Computed values

gaseous AlOF⁺ (doublet, cation of: fluorooxoaluminium) was studied in ωB97X-D3(BJ), where its d(Al–O) equals 1.701 Å, its d(Al–F) equals 1.594 Å and its θ_F-Al-O equals 180 deg.

the gas-phase reaction Al(CH3CH(CH3)O)(CH3)2 + SiH3OH → Al(OSiH3)(CH3)2 + CH3CH(CH3)OH (second reactant: a molecular model of a lone silanol, in its smallest model; surface modeled: silica) was studied in ωB97X-D3(BJ), where its bond length r(Al–O) (reactant 1, reacting bond) equals 1.70 Å, its MBO of the reacting Al–O bond in reactant 1 equals 1.14, its Hirshfeld stockholder charge of the first reactant's aluminum atom equals 0.61 e, its H–O bond length (reacting bond, second reactant) equals 0.96 Å and its BO_Mayer(H–O) of the reacting bond in reactant 2 equals 0.94.